{"formula": "gas-phase reaction Mo(NtBu)2(NMe2)2 + SiH4 → Mo(NtBu)2H(NMe2) + SiH3(NMe2)", "xc": "r2SCAN-D4//PBE0-D3(BJ)", "remark": "not checked against measurements", "reaction enthalpy at 298 K [kJ/mol]": 21.4}
{"formula": "amorphous SiO2 surface model (OH coverage = 4.1 nm⁻²)", "case": "band of the symmetric C-H stretch of CH3 bonded to C (2 modes per cell) at the reacting site after the step O-H* + Hf(NEtMe)4 → O-Hf(NEtMe)3* + HNEtMe, 1.5 nm² cell", "xc": "r2SCAN+rVV10", "remark": "one small patch, and a learned potential made the glass; the product may have lower forms", "mean length of the stretching bonds [Å]": 1.093, "Cartesian force constant between the bond's two atoms (along the bond) [eV/Å²]": 29.9}